Computed values

TaTiMgNaO6 (P2_1)
functional: GGA-PBEsol
V/N: 10.6 Å³/atom